compound	case	method	remark	result
N* on chd-precovered Ru(0001) (1.9 chd nm⁻²)	1.59 nm² cell, chd: 1,3-cyclohexadiene	RPBE//rev-vdW-DF2	the same calculation in rev-vdW-DF2 missed its lab check on clean surfaces	formation energy (against NH3(g) and H2(g)) 0.17 eV
CF<sub>2</sub>C(O)O on the (111) surface of iridium precovered with 7.8 fluorine atoms per nm²	1.03 nm² cell	optB88-vdW//rev-vdW-DF2	the same calculation in rev-vdW-DF2 missed its lab check on clean surfaces	formation energy (against H2O(g), CH4(g), HF(g) and H2(g)) 3.97 eV; change in adsorption energy from the clean surface (positive if weaker) 0.13 eV
atomic Cu on I-precovered (6.8 nm⁻²) Al-terminated θ-CuAl<sub>2</sub>(001)	1.46 nm² cell	optB88-vdW//rev-vdW-DF2	the same calculation in rev-vdW-DF2 missed its lab check on clean surfaces; the surface itself rearranges; an adsorbed atom has sunk below the surface; an adsorbed state may be short-lived	formation energy (against Cu(s)) -0.22 eV; change in adsorption energy from the clean surface (positive if weaker) -0.58 eV
C<sub>2</sub>H<sub>5</sub> on the (111) surface of rhodium precovered with 6.0 chlorine atoms per nm²	1.01 nm² cell	RPBE//rev-vdW-DF2	the same calculation in rev-vdW-DF2 missed its lab check on clean surfaces	formation energy (against CH4(g) and H2(g)) 2.08 eV; change in adsorption energy from the clean surface (positive if weaker) 0.34 eV
Co/Si-terminated CoSi<sub>2</sub>(110) with adsorbed CH<sub>3</sub>NC(CH<sub>3</sub>)NCH	-	rev-vdW-DF2	this method missed its lab check	formation energy (against CH4(g), NH3(g) and H2(g)) 3.54 eV
Si vacancy near the interface of SiO<sub>2</sub> on the polar faces of 4H-SiC (model 3)	3.2 Å into the 4H-SiC from interface 1, the Si face, (0001), of 4H-SiC against SiO2, at a site bonded to 4 C, Fermi level at the VBM of 4H-SiC, against Si	HISS	one site in one model; the defect moves or rebonds away from this site; not checked against measurements	formation energy (charge +2) 4.44 eV; formation energy (charge +1) 5.72 eV